crystal, case, theory, remark, I-H bond length of the adsorbed species [Å]
HI adsorbed on Si-terminated NiSi₂(111) with 15.6 × 10¹⁴ atoms/cm² of predeposited Si, 1.15 nm² cell, rev-vdW-DF2, an adsorbed state may be short-lived, 1.65